First-principles data

HSE06-D3(BJ)//r²SCAN+rVV10 with a ωB97M-V cluster correction run on fluorine-terminated (0001) surface of α-quartz SiO2 (9.7 F atoms per nm²), etch step (*O)2SiF2 + HF(g) + NH3(g) → (*O)SiF3 + *OH + NH3(g) (HF breaking the Si-O back bond, with NH3 as the proton's relay), 1.44 nm² cell (remark: not checked against measurements; a better way to the gas may need less) finished: E_des of the gaseous product = 0.63 eV